At the r2SCAN meta-GGA level, N on Si's site with added H near the interface of nitrided SiO2 on 4H-SiC(11-20) (2.3 Å into the 4H-SiC from interface 1) (remark: one site in one model; includes a wider rearrangement of the stack; the passivant doesn't stay bonded at the defect; not checked against measurements) shows a H binding energy, interstitial reference 6.8 Å into the 4H-SiC (positive = bound), E_F at the 4H-SiC midgap of 3.14 eV and an energy to release H into an interstitial site 6.8 Å into 4H-SiC, Fermi level at the 4H-SiC conduction-band minimum of 2.07 eV.